DFT results

[PBEsol] Ca3Ag3PBi2 in P-6: E_f = -0.6 eV per atom